## Ba4Zr2TiNbO12 (I4/mmm, #139)
GGA-PBEsol results
remark: doubtful
density of states within about 0.4 eV of the Fermi energy: 0.173 states/eV per atom

## CSi3 (P-4m2)
GFN1-xTB (tight binding) results
density of states within about 0.4 eV of the Fermi energy: 0.123 states/eV per atom

## Ni4GeSi (Pmn2_1, #31), neutral Si_Ni center (site 4 of 4), 24 atoms/cell
GGA-PBEsol results
remark: doubtful: the average over energy may be far from the value at the Fermi level itself, and can even change the other way
density of states within about 0.4 eV of the Fermi energy: 0.423 states/eV per atom

## Pt3PdGeSi3 (Pm), neutral Pt-on-Pd antisite, 32-atom cell
GGA-PBEsol results
density of states within about 0.4 eV of the Fermi energy: 0.252 states/eV per atom

## Ti4Cr2CN (P-3m1), neutral N vacancy, 32-atom cell
r²SCAN results
density of states within about 0.4 eV of the Fermi energy: 0.644 states/eV per atom
spin polarization near EF: 20.60 %
net spin magnetisation per cell: 16.77 μ_B
largest local spin magnetic moment μ_spin: 2.893 μ_B

## IrO2 (P42/mnm), neutral Ir vacancy, 24-atom cell
GGA-PBEsol results
density of states within about 0.4 eV of the Fermi energy: 0.531 states/eV per atom

## MoGeSi (I4mm)
optB88-vdW results
density of states within about 0.4 eV of the Fermi energy: 0.186 states/eV per atom

## Pt4S3Se5 (P3m1), Nb substituting for Pt (site 4 of 4), 1 in 12
r²SCAN+rVV10 results
density of states within about 0.4 eV of the Fermi energy: 0.200 states/eV per atom